First-principles data

DFT-r2SCAN predicts that L12 Fe3Ga in Pm-3m has a density of 8.16 g/cm³, an energy above competing phases of -26 meV/atom, a cohesive energy of 4.33 eV/atom and a states at Fermi level of 0.39 per eV per atom.
DFT-r2SCAN predicts that tetragonal AgCuHgSnS4 in #82 has a shear modulus of 19 GPa and a Young's modulus of 51 GPa.
DFT (LDA) gives monoclinic YTa3O9 in #11 a theoretical least direct gap of 3.61 eV.
r2SCAN+rVV10 gives BaCu4Al8 in I4/mmm a theoretical band gap of 0.00 eV.
DFT-r2SCAN gives the (10-11) surface of Sc4P3Te in P63/mmc a surface energy of 1.19 J/m².
the study of a defect (r2SCAN+rVV10, against HSE06's band edges) gives interstitial H in BiSb3Te6 in R-3m a defect's formation energy in mid-gap, under the growth that favours it of 1.68 eV.
DFT-r2SCAN predicts that BaZnInPb2 in I4mm has a density of 8.07 g/cm³, an energy above competing phases of 13 meV/atom, a cohesive energy of 2.74 eV/atom and a states at Fermi level of 0.30 per eV per atom.
DFT-r2SCAN predicts that tetragonal Tb2MgPt2 in #127 has a shear modulus of 30 GPa and a Young's modulus of 81 GPa.